HSE06 predicts that an oxygen interstitial (O(i)) in monoclinic zirconia in P21/c (charge -1, spin 1/2, about C1 symmetry, nucleus: Zr with 7 O at 2.06 to 2.29 Å, 3.19 Å from the atom with the most spin) (remark: this charge is never the stable one; the isotropic part is numerically unsure by about 3 MHz; the isotropic part lacks core polarization) has a principal ⁹¹Zr hyperfine value (smallest in size) of 6.11 MHz, a principal ⁹¹Zr hyperfine value (middle in size) of 6.22 MHz and a principal ⁹¹Zr hyperfine value (largest in size) of 6.86 MHz.